Calculated properties

Ga₂Ru₃MnZr₆O₂ (space group Imm2)
functional: r²SCAN
density: 8.14 g/cm³
energy above competing phases: 79 meV/atom
cohesive energy: 6.07 eV/atom
states at Fermi level: 0.57 per eV per atom

AlInCuTe₄ (space group C222₁)
functional: r²SCAN+rVV10
density: 5.39 g/cm³
energy above competing phases: 22 meV/atom
cohesive energy: 3.29 eV/atom

SnIn₂Se (space group R3m), (101̄4)-oriented surface
functional: r²SCAN+rVV10
surface energy: 0.36 J/m2

CaC₂As₂ (space group P1̄)
functional: r²SCAN
density: 3.74 g/cm³
energy above competing phases: 72 meV/atom
cohesive energy: 5.07 eV/atom
states at Fermi level: 0.13 per eV per atom

Sc₈MgK₁₀GeS₂₀ (space group P2/m)
functional: HSE06
computed band gap: 1.51 eV

Ir₄Ge₃ (space group P2₁/m), spin-paired calculation
functional: r²SCAN
formation energy: -0.18 eV/atom

BiGaO3 (space group P4mm)
functional: DD-r²SCANH with spin-orbit coupling
excess of the least direct gap over the band gap by DD-r2SCANH: 0.82 eV

OsTiSrKO₆ (space group F4̄3m)
functional: r²SCAN+U
bulk modulus: 193 GPa

Pb3InSe3Br (space group Pm-3m), (210) surface
functional: r²SCAN+rVV10
surface energy: 0.29 J/m2

CdMgCa₂As₂I₂ (space group P3m1)
functional: HSE06
formation energy: -1.23 eV/atom

aluminum oxide (Al₂O₃) (space group Pna2₁), spin-paired calculation
functional: r²SCAN
density: 3.77 g/cm³
cohesive energy: 6.42 eV/atom
expt.: Al2O3 (phase not stated): cohesive energy 6.386 eV per atom (heats of formation); Al2O3 (κ, Pna21): density 3.72 g/cm³

AgFe₃ (space group Pm3̄m)
functional: r²SCAN
largest atomic moment: 3.00 μB
magnetisation: 1.87 T
size of the spin polarisation at Fermi level: 74 %
lead of parallel spins over the best other order: 114 meV per magnetic atom

Pd₄MnH (space group P4/mmm)
functional: r²SCAN
computed band gap: 0.00 eV

CoMnTi₂ (space group Fm3̄m), (210)-oriented surface
functional: r²SCAN
surface energy: 2.49 J/m2

VCuF₄ (space group P1)
functional: r²SCAN+U
density: 4.20 g/cm³
energy above competing phases: 53 meV/atom
states at Fermi level: 0.16 per eV per atom

CoLaGe₂ (space group Cmcm), (130)-oriented surface
functional: r²SCAN
surface energy: 1.24 J/m2